[r²SCAN+rVV10] held-flat layered hexagonal AlN with O on the anion sublattice (6.25% of sites) and compensating vacancies on the cation sublattice (2.08% of sites), clamped to the wurtzite phase's (0001) plane at +3% biaxial strain, Al47N45O3 cell: mean Al charge state from Bader partitioning, positive for electron loss = 2.53 e, mean N charge state from Bader partitioning, positive for electron loss = -2.53 e, mean O charge state from Bader partitioning, positive for electron loss = -1.76 e
[r²SCAN+rVV10] rock-salt AlN co-doped with 4.17 at.% Be and 4.17 at.% Ge (cation basis), stress-free, one quasi-random Al44Be2Ge2N48 cell: mean Al charge state from Bader partitioning, positive for electron loss = 2.54 e, mean Ge charge state from Bader partitioning, positive for electron loss = 2.21 e, mean Be charge state from Bader partitioning, positive for electron loss = 1.75 e, mean N charge state from Bader partitioning, positive for electron loss = -2.50 e
[r²SCAN+rVV10] AlN with dual cation substitution by Zn (8.33%) and Zr (8.33%) in the layered-hexagonal (h-BN-type) phase, layers held planar, clamped to the wurtzite phase's (0001) plane at +2% biaxial strain, one quasi-random Al40Zn4Zr4N48 cell: mean Al charge state from Bader partitioning, positive for electron loss = 2.52 e, mean Zn charge state from Bader partitioning, positive for electron loss = 1.13 e, mean Zr charge state from Bader partitioning, positive for electron loss = 2.30 e, mean N charge state from Bader partitioning, positive for electron loss = -2.39 e
[r²SCAN+rVV10] vacancy-compensated Al-doped Pca2₁ ZrO2, Al on 12.5% of cation sites and vacancies on 3.12% of O sites, (111) film at 0% biaxial strain, one quasi-random Zr28Al4O62 cell (remark: the polar phase is strongly distorted): mean Al charge state from Bader partitioning, positive for electron loss = 2.59 e, mean Zr charge state from Bader partitioning, positive for electron loss = 2.68 e, mean O charge state from Bader partitioning, positive for electron loss = -1.38 e
[r²SCAN+rVV10] Al0.67Sc0.33N with dual cation substitution by Mg (8.33%) and Si (8.33%) in the layered-hexagonal (h-BN-type) phase, layers held planar, stress-free, one quasi-random Al24Sc16Si4Mg4N48 cell: mean Al charge state from Bader partitioning, positive for electron loss = 2.51 e, mean Sc charge state from Bader partitioning, positive for electron loss = 1.88 e, mean Si charge state from Bader partitioning, positive for electron loss = 3.10 e, mean Mg charge state from Bader partitioning, positive for electron loss = 1.70 e, mean N charge state from Bader partitioning, positive for electron loss = -2.28 e
[r²SCAN+rVV10] rock salt AlN with Mg on 37.5% of the cation sites and Mo on 12.5% of the cation sites, stress-free, one quasi-random Al24Mg18Mo6N48 cell: mean Al charge state from Bader partitioning, positive for electron loss = 2.53 e, mean Mg charge state from Bader partitioning, positive for electron loss = 1.71 e, mean Mo charge state from Bader partitioning, positive for electron loss = 2.34 e, mean N charge state from Bader partitioning, positive for electron loss = -2.20 e